Calculated properties

With r2SCAN+rVV10, we obtain for a surface Mo atom (bonded to H and 10 Mo; level with the adsorbate-free surface's top heavy atom; one of 4 alike) beside reacted H2S (split into S (on Mo) and 2 × H (on Mo)) on bare Mo(110) slab (areal coverage of 0.89 per square nanometer) (remark: other products may be lower) an interatomic distance between bonded Mo and H atoms of 1.92 Å, a shortest Mo-Mo bond distance of 2.64 Å and a longest Mo-Mo bond distance of 3.14 Å.